Calculated properties

Within r²SCAN, the (211) surface plane of Ba3AgCu2S3F3 [Pmmn, No. 59] (remark: perhaps lowered by a distortion) is found to have a surface energy of 0.5 J/m2.
Within r²SCAN, LiMg3Pd8Sn4 [Pm-3m, No. 221] is found to have a density of 8.87 g/cm³, an energy above competing phases of 0 meV/atom, a cohesive energy of 3.94 eV/atom and a states at Fermi level of 0.34 per eV per atom.
ordered Hf0.5Zr0.5C [I41/amd, No. 141] was studied in r²SCAN, where its energy of formation equals -1.0 eV/atom.
Within r²SCAN, Nb5Cu4Si4 [I4/m, No. 87] is found to have a calculated band gap of 0.0 eV.
Within HSE, LaAlTeO6 [P-31c] is found to have a net moment of 0.0 μB/atom.
The (114) surface of CuAlSn2As4 [I-42m] was studied in r²SCAN, where its surface energy equals 0.8 J/m2.
Fe3Rh2Ga [P-3m1, No. 164] was studied in r²SCAN, where its largest atomic moment equals 3.19 μB, its magnetisation equals 1.45 T, its size of the spin polarisation at Fermi level equals 37 % and its lead of parallel spins over the best other order equals 79 meV per magnetic atom.
Within r²SCAN, ordered LaGa0.5Al1.5 [R-3m, No. 166] is found to have a bulk modulus of 70 GPa.
Within r2SCAN+U, Cr2W2O9 [R-3c, No. 167] is found to have a free energy of adsorbed OH of 0.70 eV.
SrLaSnSbO7 [Imma, No. 74] was studied in r²SCAN, where its shear modulus equals 89 GPa and its Young's modulus equals 225 GPa.
Within the study of a defect in HSE06 (with r2SCAN's lattice and size correction), Ba_Rb in Cs2Rb3Sr2Ta2O8F3 [C2, No. 5] is found to have a defect's deepest level by HSE06, from the nearer band edge of 0.40 eV and a dopant donor level below the conduction-band bottom, by HSE06 of 0.40 eV.
Within r²SCAN, Hf2TiO6 [P21/c] is found to have a density of 8.31 g/cm³, an energy above competing phases of 33 meV/atom and a cohesive energy of 7.44 eV/atom.
Within r²SCAN, CuIr24O52 [C2/m, No. 12] is found to have an energy of formation of -0.9 eV/atom.
Within r2SCAN+U, FeVSi2O6 [Pna21, No. 33] is found to have a density of 3.87 g/cm³.
Within r²SCAN, Co5Ni2Pt5 [P-1, No. 2] is found to have a volume of 13 Å³/atom.
Within r²SCAN, Re3N [P63/mmc, No. 194] is found to have an energy of formation of 0.1 eV/atom.
The (001) surface plane of SrIr4PbGe2Si2 [P4/mmm, No. 123] was studied in r²SCAN, where its surface energy equals 0.3 J/m2.
SrY2Sc2Si2S [P4/mmm, No. 123] was studied in r²SCAN, where its volume equals 24 Å³/atom.
LuAsO3 [Pnma, No. 62] was studied in HSE, where its energy of formation equals -2.4 eV/atom.
Within r²SCAN, Na5Ca7Co4N12 [C2, No. 5] is found to have an energy of formation of -0.5 eV/atom.
LiNbO3-type MgTiO3 [R3c] was studied in r²SCAN, where its density equals 3.92 g/cm³, its energy above competing phases equals 21 meV/atom and its cohesive energy equals 6.20 eV/atom. As measured, MgTiO3 (R-3) has a density of 3.91 g/cm³ (298 K).
Within r²SCAN, the (0001) surface plane of Gd2Th2UO10 [R-3m, No. 166] is found to have a surface energy of 0.9 J/m2.
Within the study of a defect (r2SCAN+rVV10, against HSE06's band edges, with one trapped carrier's self-interaction removed), K_Ba in Ba2SnSe3F2 [Pnma, No. 62] is found to have a defect's formation energy in mid-gap, under the growth that favours it of 0.22 eV.
Within r2SCAN+U, TlFeO3 [Pnma, No. 62] (element: O) is found to have an energy of a vacancy of O in a face of 0.80 eV.